DFT results

| Compound | Space group | System | Theory | Remark | Formation energy from the elements [eV/atom] |
|---|---|---|---|---|---|
| Mg4La6GaSn | Cmmm | 1 + 1 superlattice | SOGGA | doubtful: it includes the strain energy of another functional's geometry | -0.3 |